First-principles data

Pd5Au6Sn [Immm]; r²SCAN; Pd 4d electron count per atom (filled states) 9.4; normalized first moment of the occupied Pd 4d projected density of states about EF -2.33 eV; Au 5d electron count per atom (filled states) 9.7; normalized first moment of the occupied Au 5d projected density of states about EF -4.26 eV; Sn 5s electron count per atom (filled states) 1.5; normalized first moment of the occupied Sn 5s projected density of states about EF -8.01 eV
Sc2MgSi2 [P4/mbm]; r²SCAN; Sc 3d electron count per atom (filled states) 2.0; normalized first moment of the occupied Sc 3d projected density of states about EF -1.81 eV; Si 3p electron count per atom (filled states) 3.4; normalized first moment of the occupied Si 3p projected density of states about EF -2.97 eV
Mg2Mn3CrS8 [C2/m]; r²SCAN; Mn 3d electron count per atom (filled states) 5.2; normalized first moment of the occupied Mn 3d projected density of states about EF -3.50 eV; Cr 3d electron count per atom (filled states) 4.7; normalized first moment of the occupied Cr 3d projected density of states about EF -2.66 eV; S 3p electron count per atom (filled states) 5.0; normalized first moment of the occupied S 3p projected density of states about EF -3.37 eV
Y3Ga3Si [Imm2]; r²SCAN; Y 4d electron count per atom (filled states) 2.0; normalized first moment of the occupied Y 4d projected density of states about EF -1.85 eV; Ga 4s electron count per atom (filled states) 1.0; normalized first moment of the occupied Ga 4s projected density of states about EF -6.74 eV; Ga 4p electron count per atom (filled states) 2.4; normalized first moment of the occupied Ga 4p projected density of states about EF -2.51 eV
Pd4Zn3 [R-3]; r²SCAN; Pd 4d electron count per atom (filled states) 9.6; normalized first moment of the occupied Pd 4d projected density of states about EF -3.16 eV; Zn 3d electron count per atom (filled states) 10; normalized first moment of the occupied Zn 3d projected density of states about EF -7.44 eV
Y2ScRu [Imm2]; r²SCAN; Y 4d electron count per atom (filled states) 2.1; normalized first moment of the occupied Y 4d projected density of states about EF -1.45 eV; Sc 3d electron count per atom (filled states) 1.8; normalized first moment of the occupied Sc 3d projected density of states about EF -1.32 eV; Ru 4d electron count per atom (filled states) 7.5; normalized first moment of the occupied Ru 4d projected density of states about EF -1.92 eV
CrFeIr2 [P4/mmm]; r²SCAN; Cr 3d electron count per atom (filled states) 4.9; normalized first moment of the occupied Cr 3d projected density of states about EF -2.19 eV; Fe 3d electron count per atom (filled states) 6.5; normalized first moment of the occupied Fe 3d projected density of states about EF -3.76 eV; Ir 5d electron count per atom (filled states) 8.0; normalized first moment of the occupied Ir 5d projected density of states about EF -3.41 eV
Ba3Al2Ge3 [Cmcm]; r²SCAN; Ba 5p electron count per atom (filled states) 5.9; normalized first moment of the occupied Ba 5p projected density of states about EF -14.08 eV; Al 3p electron count per atom (filled states) 2.2; normalized first moment of the occupied Al 3p projected density of states about EF -3.78 eV; Ge 4s electron count per atom (filled states) 1.5; normalized first moment of the occupied Ge 4s projected density of states about EF -8.16 eV
ScCm2TaO7 [Imma]; r²SCAN; Ta 5d electron count per atom (filled states) 2.3; occupied Ta 5d band center relative to the valence band maximum -4.79 eV; O 2p electron count per atom (filled states) 4.9; occupied O 2p band center relative to the valence band maximum -3.08 eV
BaAgIn2Ga [I4mm]; r²SCAN; In 5p electron count per atom (filled states) 2.2; normalized first moment of the occupied In 5p projected density of states about EF -2.77 eV; Ga 4s electron count per atom (filled states) 1.3; normalized first moment of the occupied Ga 4s projected density of states about EF -5.97 eV; Ga 4p electron count per atom (filled states) 2.5; normalized first moment of the occupied Ga 4p projected density of states about EF -2.41 eV
RbLaPdO3 [C2/m]; r²SCAN; Rb 4p electron count per atom (filled states) 5.9; occupied Rb 4p band center relative to the valence band maximum -10.69 eV; La 5d electron count per atom (filled states) 1.2; occupied La 5d band center relative to the valence band maximum -3.15 eV; La 4f electron count per atom (filled states) 0.2; occupied La 4f band center relative to the valence band maximum -2.09 eV
AgAsP2Se6 [R-3]; r²SCAN+rVV10; Ag 4d electron count per atom (filled states) 9.9; occupied Ag 4d band center relative to the valence band maximum -3.18 eV; As 4s electron count per atom (filled states) 2.0; occupied As 4s band center relative to the valence band maximum -10.25 eV; As 4p electron count per atom (filled states) 2.7; P 3p electron count per atom (filled states) 3.0
Zn11Ga17Al [Cm]; r²SCAN; Zn 3d electron count per atom (filled states) 9.9; normalized first moment of the occupied Zn 3d projected density of states about EF -7.89 eV; Ga 4s electron count per atom (filled states) 1.4; normalized first moment of the occupied Ga 4s projected density of states about EF -5.76 eV; Ga 4p electron count per atom (filled states) 2.3; normalized first moment of the occupied Ga 4p projected density of states about EF -4.19 eV
CsKAgP [P21/m]; r²SCAN+rVV10; P 3p electron count per atom (filled states) 4.6; occupied P 3p band center relative to the valence band maximum -1.05 eV
Cs3In5Ga4 [I-4m2]; r²SCAN; Ga 4s electron count per atom (filled states) 1.2; occupied Ga 4s band center relative to the valence band maximum -5.87 eV; Ga 4p electron count per atom (filled states) 2.2; occupied Ga 4p band center relative to the valence band maximum -2.47 eV
Pd2PtSn [P4/mmm]; r²SCAN; Sn 5p electron count per atom (filled states) 2.4; normalized first moment of the occupied Sn 5p projected density of states about EF -4.64 eV